In6HgTe4 in P-1, (110) surface, 12.1 Å film / GGA-PBEsol / work function: 4.39 eV
GaCa₅Ge₂ in I4/mcm, tetragonal, point defect Sn_{Ga}, 1 in 4 / HSE / substitution energy: -1.28 eV
AuSc₄SeS₂ in P2/m, monoclinic, neutral point defect Nᵢ, 32-atom cell, from the pure elements / PET-MAD-S 1.6 (machine-learned potential) / defect formation energy: 0.17 eV
SnW₂S₅Te in Cm, monoclinic, atomically thin sheet, 2 layers / vdW-DF-C09 (remark: doubtful) / electron affinity: 5.44 eV
Co₈Mo(001) slab in I4/mmm, tetragonal, 7.0 Å film / GGA-PBEsol (remark: doubtful) / mean distance to the nearest neighbour: 2.379 Å / distance between the film's outermost nuclei: 5.197 Å / shortest distance between two atoms: 2.369 Å
V2CoPd in P4/mmm, (110) surface, 3.7 Å film / HSE12s / density of states within about 0.2 eV of the Fermi level: 0.836 states/eV per atom
B₄PAsSb₂(112̄0) slab in R3m, rhombohedral, 7.0 Å film / r²SCAN / mean distance to the nearest neighbour: 2.045 Å / distance between the film's outermost nuclei: 6.051 Å / shortest distance between two atoms: 1.902 Å
Sc6C2PSe3 in P-1, neutral C vacancy, 36-atom cell / r²SCAN / density of states within about 0.4 eV of the Fermi level: 0.304 states/eV per atom
Nb₂Ta₄C₅ in C2/m, monoclinic / PET-OMat-S (machine-learned potential) (remark: without LO-TO splitting) / top optical phonon: 678 cm-1
KMgBi in P4/nmm, neutral Mg vacancy, 24-atom cell, from the pure elements / MACE-MPA-0 (machine-learned potential) / defect formation energy: 1.72 eV
MgNi2Al in Fm-3m, neutral Ni-on-Al antisite, 32-atom cell, from the pure elements / r2SCAN-L (remark: doubtful: it includes the strain energy of another functional's geometry) / defect formation energy: 1.58 eV
VAg₃Te₄ in Pmn2₁, orthorhombic, point defect I_{Te} (site 3 of 3), 1 in 16 / r2SCAN+D3(BJ) / net spin moment of the cell: 1.003 μB / largest spin moment on one atom: 1.703 μB
Al₂IrTi(100) slab in I4̄m2, tetragonal, 5.8 Å film / r²SCAN / mean distance to the nearest neighbour: 2.622 Å / distance between the film's outermost nuclei: 4.111 Å / shortest distance between two atoms: 2.532 Å
Co₁₂Mo₂WTi in P6̄m2, hexagonal, Mo-site vanadium, 1 in 6 / GGA-PBEsol / density of states within about 0.4 eV of the Fermi level: 0.953 states/eV per atom
Sn₆Ni₅Mg₄ in Cm, monoclinic, neutral point defect V_{Mg} (site 4 of 4), 45-atom cell, from the pure elements / HSE (remark: doubtful: it includes the strain energy of another functional's geometry) / defect formation energy: 2.27 eV
CoRuMnSi(110) slab in F4̄3m, cubic, 4.0 Å film / r²SCAN (remark: doubtful: it includes the strain energy of another functional's geometry) / surface energy: 2.23 J/m2
HfZrS2Te2 in P2/m, sheet, 3 layers / DFT-LDA / work function: 5.34 eV
SrSb2O6 in C2/m / PET-OMAD-S+D3(BJ) (machine-learned potential) / shear modulus (Hill average): 43.85 GPa / Young's modulus (Hill average): 112.9 GPa / Poisson's ratio (Hill average): 0.287 / longitudinal speed of sound in a polycrystal: 5.241 km/s / transverse speed of sound in a polycrystal: 2.865 km/s / elastic Debye temperature: 387.8 K
InAg₂Y₃(110) slab in P4/mmm, tetragonal, 10.2 Å film / GGA-PBEsol / work function: 3.49 eV
Ti₂WSiC₄ in P3m1, trigonal, point defect Cr_{W}, 1 in 4 / optB86b-vdW (remark: doubtful: it includes the strain energy of another functional's geometry) / substitution energy: -0.47 eV
ordered Si₀.₅Sn₀.₅(001) slab in Pnnm, orthorhombic, 10.6 Å film, hydrogen-capped / GGA-PBEsol / electron affinity: 3.52 eV
ZnBeS₂ in I4̄2d, tetragonal / PET-OMat-S+D3(BJ) (machine-learned potential) / volume: 16.5 Å³/atom
MgZrAg in P4/nmm, (101) surface, 12.6 Å film / HSE12 (remark: doubtful: it includes the strain energy of another functional's geometry) / surface energy: 1.51 J/m2
SrTeO₄(010) slab in P2/c, monoclinic, 6.0 Å film / PBEsol+D3 / ionization energy: 5.38 eV